formula  space group  method  remark  highest zone-center phonon [cm⁻¹]
C2Cl4S2  P21/c  r2SCAN+D3(BJ)  without LO-TO splitting  835